DFT results

r²SCAN on r²SCAN+rVV10 geometries predicts that a surface Zn atom (bonded to 3 F and O, and to O of the adsorbate; 1.2 Å below the adsorbate-free surface's top heavy atom) beside intact adsorbed HCOOH on fluorinated ZnO(10-10) surface of wurtzite, 11.9 F per nm² (coverage = 0.75/nm2) (remark: the surface is metastable, as it has a lower form; at best metastable, as a reacted form is lower) has a Bader effective charge of zinc in the ground state of 1.46 e and a Bader charge on Zn in the core-hole state, including the charge of the hole of 2.08 e.